Computed values

amorphous In-Ga-Zn oxide (In:Ga:Zn = 3:2:1), O atom (bonded to 3 In and 1 Ga; 2.76 Å from the defect) at interstitial H (charge -1; as a hydroxyl; nearest metals Zn at 2.4 Å, Ga at 2.4 Å, Ga at 2.5 Å, Ga at 2.7 Å and In at 2.9 Å) by r2SCAN (remark: such values missed their lab check; a learned potential made the glass; metals trap two of the electrons, and in HSE06 such forms are almost never as stable as charge +1; includes a lasting rearrangement of the glass) -> ¹⁷O quadrupolar coupling constant C_Q 2.38 MHz, EFG tensor asymmetry 0.78
amorphous gallium-zinc oxide (1:2 Ga:Zn), O atom (bonded to 2 Ga and 2 Zn at 1.89 to 2.15 Å), pristine, quenched model 7 by HSE06 on r²SCAN geometries (remark: such values missed their lab check; a learned potential made the glass) -> ¹⁷O quadrupolar coupling constant C_Q 4.48 MHz